DFT results

ωB97M-V//ωB97X-D3(BJ) predicts that the gas-phase dissociative electron attachment e⁻ + As(NCO)3 → As(NCO)2⁻ + NCO (remark: not checked against measurements) has a 0 K thermochemical limit for the reaction of 1.32 eV.
PBE0-D3(BJ)//ωB97X-D3(BJ) predicts that the gas-phase ion-pair formation e⁻ + Co(allyl) → Co⁺ + allyl⁻ + e⁻ (remark: not checked against measurements) has a 0 K thermochemical limit for the reaction of 8.95 eV.
r2SCAN-D4//ωB97X-D3(BJ) gives the gas-phase ion-pair formation e⁻ + Hf(EtCp)(NMe2)2 → Hf(NMe2)2⁺ + EtCp⁻ + e⁻ (remark: not checked against measurements) a 0 K thermochemical limit for the reaction of 8.22 eV.
ωB97M-V//ωB97X-D3(BJ) gives Cl⁺ fragment ion production via e⁻ + ScCl₂Br → ScClBr + Cl⁺ + 2e⁻ in the gas phase (remark: not checked against measurements) a 0 K thermochemical limit for the reaction of 18.03 eV.
PBE0-D3(BJ)//ωB97X-D3(BJ) predicts that the gas-phase dissociative electron attachment e⁻ + Zn(CH2Ph)Cl → Zn(CH2Ph)⁻ + Cl (remark: not checked against measurements) has a 0 K thermochemical limit for the reaction of 3.19 eV.
r2SCAN-D4//ωB97X-D3(BJ) gives the polar dissociation of an isolated SnCl₃(NH₂) molecule to SnCl₂(NH₂)⁺ and Cl⁻ by electron impact (remark: not checked against measurements) a 0 K thermochemical limit for the reaction of 8.06 eV.
ωB97M-V//ωB97X-D3(BJ) predicts that the electron-impact fragmentation of Ta(CF₃)F₄ gas into a rearranged Ta(CF₃)F₃⁺ cation and the atomic anion F⁻ (remark: not checked against measurements) has a 0 K thermochemical limit for the reaction of 9.30 eV.
B2GP-PLYP-D3(BJ)//ωB97X-D3(BJ) gives the gas-phase dissociative ionization e⁻ + ZnF(NH2) → Zn(NH2)⁺ + F + 2 e⁻ (remark: not checked against measurements) a 0 K thermochemical limit for the reaction of 13.32 eV.
PBE0-D3(BJ)//ωB97X-D3(BJ) gives the gas-phase dissociative ionization e⁻ + ZrCl3(dmp) → ZrCl3⁺ + dmp + 2 e⁻ (dmp: 3-dimethylaminopropyl) (remark: not checked against measurements) a 0 K thermochemical limit for the reaction of 11.46 eV.
ωB97M-V//ωB97X-D3(BJ) predicts that dissociative electron ionisation of an isolated ReO₂(NH₂) molecule into ReO(NH₂)⁺, atomic oxygen and 2 outgoing electrons (remark: not checked against measurements) has a 0 K thermochemical limit for the reaction of 15.13 eV.
ωB97M-V//ωB97X-D3(BJ) gives the gas-phase dissociative ionization e⁻ + NbMe2 → NbMe + CH3⁺ + 2 e⁻ (remark: not checked against measurements) a 0 K thermochemical limit for the reaction of 12.55 eV.
PBE0-D3(BJ)//ωB97X-D3(BJ) gives the gas-phase dissociative electron attachment e⁻ + Hf(SiH3)4 → Hf(SiH3)3 + SiH3⁻ (remark: not checked against measurements) a 0 K thermochemical limit for the reaction of 1.24 eV.
PBE0-D3(BJ)//ωB97X-D3(BJ) predicts that the gas-phase dissociative electron attachment e⁻ + Ni(CO)(N2) → Ni(N2)⁻ (as loosely held pieces) + CO (remark: not checked against measurements; the double hybrid and the other functionals disagree) has a 0 K thermochemical limit for the reaction of 1.57 eV.
B2GP-PLYP-D3(BJ)//ωB97X-D3(BJ) gives the gas-phase dissociative ionization e⁻ + TiCp2Me → TiCp2⁺ + CH3 + 2 e⁻ (remark: not checked against measurements) a 0 K thermochemical limit for the reaction of 7.85 eV.
PBE0-D3(BJ)//ωB97X-D3(BJ) gives the gas-phase dissociative ionization e⁻ + SiHFCl → SiHCl⁺ + F + 2 e⁻ (remark: not checked against measurements) a 0 K thermochemical limit for the reaction of 14.14 eV.
ωB97M-V//ωB97X-D3(BJ) predicts that dissociative electron ionisation of an isolated AlCl₂(AsH₃) molecule into AlCl(AsH₃)⁺, atomic chlorine and 2 outgoing electrons (remark: not checked against measurements) has a 0 K thermochemical limit for the reaction of 10.96 eV.
r2SCAN-D4//ωB97X-D3(BJ) gives the gas-phase dissociative ionization e⁻ + SiH3(NMe2) → SiH2(NMe2) + H⁺ + 2 e⁻ (remark: not checked against measurements) a 0 K thermochemical limit for the reaction of 17.16 eV.
ωB97M-V//ωB97X-D3(BJ) predicts that the gas-phase dissociative ionization e⁻ + Mo(O)HCl → MoOCl + H⁺ + 2 e⁻ (remark: not checked against measurements) has a 0 K thermochemical limit for the reaction of 16.39 eV.
CCSD(T)//ωB97X-D3(BJ) gives dissociative electron ionisation of an isolated C₂F₂ molecule into C₂F⁺, atomic fluorine and 2 outgoing electrons (parent molecule: difluoroacetylene) a 0 K thermochemical limit for the reaction of 16.56 eV.
ωB97M-V//ωB97X-D3(BJ) gives the gas-phase dissociative electron attachment e⁻ + Rh(Me-amd)(CO)2 → Rh(Me-amd)(CO)⁻ + CO (Me-amd: N,N'-dimethylacetamidinato) (remark: not checked against measurements) a 0 K thermochemical limit for the reaction of 0.97 eV.
ωB97M-V//ωB97X-D3(BJ) gives the gas-phase dissociative electron attachment e⁻ + Ir(allyl)2 → Ir(allyl) + allyl⁻ (remark: not checked against measurements) a 0 K thermochemical limit for the reaction of 3.20 eV.
ωB97M-V//ωB97X-D3(BJ) gives the gas-phase dissociative ionization e⁻ + BH2(NEtMe) → BH(NEtMe) + H⁺ + 2 e⁻ (remark: not checked against measurements) a 0 K thermochemical limit for the reaction of 18.03 eV.
PBE0-D3(BJ)//ωB97X-D3(BJ) predicts that the polar dissociation of an isolated AsH₂Cl molecule to AsH₂⁺ and Cl⁻ by electron impact (remark: not checked against measurements) has a 0 K thermochemical limit for the reaction of 9.11 eV.
ωB97M-V//ωB97X-D3(BJ) predicts that the gas-phase dissociative electron attachment e⁻ + ZrCp2Me2 → ZrCpMe2 + Cp⁻ (remark: not checked against measurements) has a 0 K thermochemical limit for the reaction of 2.57 eV.